First-principles data

crystal	system	functional	remark	quadrupole coupling C_Q of ¹⁷O [MHz]
amorphous-phase InGaZnO4	O atom (bonded to 2 In and 1 Ga; to 2 In, 1 Ga and 1 Zn without the defect; 2.77 Å from the defect) at interstitial H (charge +1; as a hydroxyl; nearest metals Ga at 2.5 Å, In at 2.6 Å, In at 2.7 Å, In at 2.9 Å and Ga at 2.9 Å)	HSE06 on r2SCAN geometries	such values missed their lab check; a learned potential made the glass; includes a lasting rearrangement of the glass	4.70